Compound & Symmetry & System & Theory & Result \\
\hline
Zr3Ti2CuBi3 & P63/mcm & (21-30) surface & r2SCAN+rVV10 & E$_{vac}$ − E$_{F}$ 4.06 eV \\
Zn(0001) coating on rock salt-type TiN(001) & - & - & r2SCAN+rVV10 & work of separation W$_{sep}$ 1.19 J m-2; W$_{ad}$ (capped at 2γ_metal) 1.15 J m-2; Young–Dupré contact angle 0 deg; interfacial spacing d 2.66 Å \\
VSbO4 & I41md & - & r2SCAN meta-GGA & total magnetic moment per atom 0.33 Bohr magnetons per atom \\
tetragonal TlInSe$_{2}$(100)/cubic ZnSe(111)B, coincidence cell 2 & - & - & r2SCAN+rVV10 & work of separation W$_{sep}$ 0.499 J m-2; shortest distance across the interface 2.39 Å; interfacial dipole energy -0.475 eV \\